{"formula": "FrRb(O2)2", "sg": "C2/m", "xc": "DFT (r2SCAN)", "volume [Å³/atom]": 22.4}
{"formula": "Sc6Ag5Sn", "sg": "Immm", "xc": "DFT (r2SCAN)", "volume [Å³/atom]": 20.4}
{"formula": "SrPdCuSb2", "sg": "No. 129", "xc": "DFT (r2SCAN)", "volume [Å³/atom]": 23.0}
{"formula": "FeBrCl5", "sg": "No. 5", "xc": "r2SCAN+U+rVV10", "volume [Å³/atom]": 26.8}